{"compound": "ZrNb3Si2Ge2", "space_group": "Pmm2", "system": "at 12 GPa", "method": "DFT-PBE", "D_calc [g cm⁻³]": 7.495, "average nearest-neighbor distance [Å]": 2.603, "avg. NN distance at the Nb site (12 neighbors) [Å]": 2.844}
{"compound": "Sn₅Se₂Te₃", "space_group": "No. 166", "method": "DFT-r2SCAN", "D_calc [g cm⁻³]": 6.239, "average nearest-neighbor distance [Å]": 3.100, "a [Å]": 4.409, "c [Å]": 53.81, "avg. NN distance at the Sn site (6 neighbors) [Å]": 3.115}
{"compound": "L12 NbCo₃", "space_group": "No. 221", "method": "DFT-PBEsol", "D_calc [g cm⁻³]": 9.736, "average nearest-neighbor distance [Å]": 2.534, "a [Å]": 3.583, "avg. NN distance at the Nb site (12 neighbors) [Å]": 2.534}
{"compound": "D019 Ti₃In", "method": "DFT-r2SCAN", "D_calc [g cm⁻³]": 5.957, "average nearest-neighbor distance [Å]": 2.929, "a [Å]": 5.904, "c [Å]": 4.773, "avg. NN distance at the In site (12 neighbors) [Å]": 2.946, "measured": "a = 5.92 Å (D0_19 (Ni3Sn type), 298 K, X-ray diffraction)"}